Calculated properties

Crystal	Case	Functional	Remark	Result
interstitial H near the interface of SiO2 on Si(111)	5.2 Å into the amorphous SiO2 from interface 1, bonded to 1 H at charge +1, bonded to 1 H at charge -1	DFT-HSE06	one site in one model; its rebonding leaves an atom further out short of a bond; the defect moves or rebonds away from this site	net spin moment of the cell at charge -1 0.00 Bohr magnetons; shortest bond length of the H atom, to H, charge state -1 0.743 Å; IAO-based partial atomic charge on H at total charge -1 0.00 e
Zn replacing Al near the interface of an amorphous Al2O3 layer on amorphous InGaZnO4	0.4 Å into the amorphous Al2O3 from interface 2, at a site bonded to 4 O	DFT-HSE06	one site in one model	net spin moment of the cell at charge 0 1 Bohr magnetons; length of the shortest bond formed by the Zn atom, with O, charge state 0 1.860 Å; IAO-based partial atomic charge on Zn at total charge 0 1.54 e; Hirshfeld spin on the main spin-bearing atom, O, q = 0 0.50 Bohr magnetons
an N vacancy near the interface of pseudomorphic Al0.5Ga0.5N on GaN(0001)	1.5 Å into the Al0.5Ga0.5N from interface 2, the N face, (000-1), of GaN against Al0.5Ga0.5N, at a site bonded to 2 Al + 2 Ga	DFT-HSE06	one site in one model	net spin moment of the cell at charge -1 0.00 Bohr magnetons; min. Al-Ga distance across vacancy (charge state -1) 2.72 Å
near-interface V_Ga for SiO2 on polar-face GaN	1.2 Å into the GaN from interface 2, the N face, (000-1), of GaN against SiO2, at a site bonded to 4 N	DFT-HSE06	one site in one model	net spin moment of the cell at charge +3 0.00 Bohr magnetons; minimum nitrogen–nitrogen separation across the vacancy in the +3 charge state 1.26 Å
defect complex of an oxygen vacancy and an added hydrogen atom near the a-HfO2/a-SiO2 heterointerface (model 2)	1.0 Å into the amorphous HfO2 from interface 1	DFT-HSE06	one site in one model; the passivant doesn't stay bonded at the defect; its depth differs with its charge	net spin moment of the cell at charge +3 0.00 Bohr magnetons; length of the shortest bond formed by the H atom, with O, charge state +3 0.962 Å; IAO-based partial atomic charge on H at total charge +3 0.43 e
a C dangling bond (backed by three Si) with added Br near the interface of SiO2 on the polar faces of 4H-SiC	0.9 Å into the 4H-SiC from interface 2, the C face, (000-1), of 4H-SiC against SiO2	DFT-HSE06	one site in one model; its depth differs with its charge	net spin moment of the cell at charge 0 0.00 Bohr magnetons; length of the shortest bond formed by the Br atom, with C, charge state 0 1.943 Å; IAO-based partial atomic charge on Br at total charge 0 0.13 e
interstitial O near the interface of Al2O3 on Si(001)	0.6 Å into the Si from interface 2, the lower (001) face of Si against Al2O3, bonded to 2 Si at charge 0, bonded to 2 Al at charge -2	DFT-HSE06	one site in one model; its depth differs with its charge	net spin moment of the cell at charge -2 0.00 Bohr magnetons; length of the shortest bond formed by the O atom, with Al, charge state -2 1.717 Å; IAO-based partial atomic charge on O at total charge -2 -0.99 e
molybdenum vacancy near the interface of amorphous HfO2 on monolayer MoS2	3.1 Å into the monolayer MoS2 from interface 2, at a site bonded to 6 S	HSE06+D3(BJ)	one site in one model; a broken-symmetry spin state	net spin moment of the cell at charge +3 1 Bohr magnetons; minimum sulfur–sulfur separation across the vacancy in the +3 charge state 2.05 Å; Hirshfeld spin on the main spin-bearing atom, S, q = +3 0.50 Bohr magnetons
interface-adjacent O vacancy for o-Hf0.5Zr0.5O2(100) on a-Al2O3	2.1 Å into the orthorhombic Hf0.5Zr0.5O2 from interface 2, at a site bonded to 1 Hf + 2 Zr	DFT-HSE06	one site in one model	net spin moment of the cell at charge +1 1 Bohr magnetons; minimum zirconium–zirconium separation across the vacancy in the +1 charge state 3.58 Å; Hirshfeld spin on the main spin-bearing atom, Zr, q = +1 0.43 Bohr magnetons
V_N near the Si3N4/GaN(1-100) interface	5.2 Å into the amorphous Si3N4 from interface 2, at a site bonded to 3 Si	DFT-HSE06	one site in one model; its rebonding leaves an atom further out short of a bond	net spin moment of the cell at charge +2 1 Bohr magnetons; minimum silicon–silicon separation across the vacancy in the +2 charge state 3.11 Å; Hirshfeld spin on the main spin-bearing atom, Si, q = +2 0.55 Bohr magnetons
OH-decorated Si dangling bond with three Si back-bonds near the HfSiO4/Si(001) interface	0.7 Å into the Si from interface 1, the upper (001) face of Si against HfSiO4	DFT-HSE06	one site in one model; its depth differs with its charge	net spin moment of the cell at charge 0 0.00 Bohr magnetons
normal near-interface Ge-Ge bond with H introduced at the site in model 2 of the GeO2/Ge(001) stack	0.0 Å into the Ge from interface 1	DFT-HSE06	one site in one model	net spin moment of the cell at charge 0 1 Bohr magnetons; length of the shortest bond formed by the H atom, with Ge, charge state 0 1.653 Å; IAO-based partial atomic charge on H at total charge 0 -0.11 e; Hirshfeld spin on the main spin-bearing atom, Ge, q = 0 0.23 Bohr magnetons
silicon vacancy close to the Si(001)/Si4O5N2 interface	7.7 Å into the Si from interface 1, at a site bonded to 4 Si	DFT-HSE06	one site in one model	net spin moment of the cell at charge +2 0.00 Bohr magnetons; minimum silicon–silicon separation across the vacancy in the +2 charge state 2.99 Å
Zn replacing Hf near the interface of an amorphous HfO2 layer on amorphous InGaZnO4	2.6 Å into the amorphous HfO2 from interface 2, at a site bonded to 6 O	DFT-HSE06	one site in one model	net spin moment of the cell at charge +1 1 Bohr magnetons; length of the shortest bond formed by the Zn atom, with O, charge state +1 1.880 Å; IAO-based partial atomic charge on Zn at total charge +1 1.52 e; Hirshfeld spin on the main spin-bearing atom, O, q = +1 0.48 Bohr magnetons
Al_Sn in a puckered SnSe single layer without substrate	-	DFT-HSE06	such sites, shapes and spins missed their lab check	total magnetic moment (spin only) in charge state +1 0.0 Bohr magnetons; Al–Se bond length to the nearest neighbor (q = +1) 2.39 Å; Bader charge on Al (q = +1) 2.20 e; total magnetic moment (spin only) in charge state 0 1 Bohr magnetons; Al–Se bond length to the nearest neighbor (q = 0) 2.38 Å; Bader charge on Al (q = 0) 2.19 e
H-decorated V_Si near the Si3N4/Si(001) interface	1.2 Å into the Si from interface 1	DFT-HSE06	one site in one model; the passivant doesn't stay bonded at the defect; its rebonding leaves an atom further out short of a bond; its depth differs with its charge	net spin moment of the cell at charge +1 0.00 Bohr magnetons; length of the shortest bond formed by the H atom, with N, charge state +1 1.016 Å; IAO-based partial atomic charge on H at total charge +1 0.32 e
Se vacancy with added F near the interface of amorphous HfO2 on monolayer WSe2	1.6 Å into the monolayer WSe2 from interface 1	HSE06+D3(BJ)	one site in one model; its depth differs with its charge	net spin moment of the cell at charge -3 0.00 Bohr magnetons; length of the shortest bond formed by the F atom, with Hf, charge state -3 1.916 Å; IAO-based partial atomic charge on F at total charge -3 -0.51 e
near-interface V_O, SiO2 on the polar faces of Al0.25Ga0.75N	1.8 Å into the amorphous SiO2 from interface 2, the N face, (000-1), of Al0.25Ga0.75N against SiO2, at a site bonded to 1 Ga + 1 Si	DFT-HSE06	one site in one model	net spin moment of the cell at charge 0 0.00 Bohr magnetons; min. Si-Ga distance across vacancy (charge state 0) 2.49 Å
one Cl atom on free-standing pristine graphene	where it lands	HSE06-D3(BJ) on r2SCAN+rVV10 geometries	the spin state depends on the k-mesh	net spin magnetisation 0.94 Bohr magnetons
N_O near the Al2O3/Al0.25Ga0.75N(0001) interface	2.9 Å into the amorphous Al2O3 from interface 2, the N face, (000-1), of Al0.25Ga0.75N against Al2O3, at a site bonded to 3 Al	DFT-HSE06	one site in one model; its depth differs with its charge	net spin moment of the cell at charge +1 0.00 Bohr magnetons; length of the shortest bond formed by the N atom, with O, charge state +1 1.519 Å; IAO-based partial atomic charge on N at total charge +1 -0.68 e
an O vacancy near the interface of Hf0.5Zr0.5O2/SiO2 on Si(001)	0.2 Å into the Si from interface 4, the lower (001) face of Si against SiO2, at a site bonded to 2 Si	DFT-HSE06	one site in one model	net spin moment of the cell at charge -2 0.00 Bohr magnetons; minimum silicon–silicon separation across the vacancy in the -2 charge state 5.69 Å
Si substitutional at the S site of freestanding single-layer 1T-ZrS2	-	DFT-HSE06	a carrier spreads over the cell; such sites, shapes and spins missed their lab check	total magnetic moment (spin only) in charge state +1 1 Bohr magnetons; Si–S bond length to the nearest neighbor (q = +1) 2.30 Å; Si height above the top atomic layer in charge state +1 0.62 Å; Bader charge on Si (q = +1) 0.61 e
interstitial O near the interface of amorphous Al2O3 on amorphous SiO2	2.6 Å into the amorphous Al2O3 from interface 1, bonded to 1 Al + 1 Si at charge +1, bonded to 1 Al + 1 Si at charge -2	DFT-HSE06	one site in one model; the defect moves or rebonds away from this site; its depth differs with its charge	net spin moment of the cell at charge -1 1 Bohr magnetons; length of the shortest bond formed by the O atom, with Si, charge state -1 1.585 Å; IAO-based partial atomic charge on O at total charge -1 -0.90 e; Hirshfeld spin on the main spin-bearing atom, O, q = -1 0.61 Bohr magnetons
a-SiOₓ, x = 1.5, with a single Ni interstitial	charge 0, mean over cells	DFT-r2SCAN	the glass is a bond-switching model	M_tot at the migration IS 0.0 Bohr magnetons; nearest-neighbour distance of Ni in the initial state of migration 2.11 Å; strain energy of the amorphous host at the initial state of the hop 3.35 eV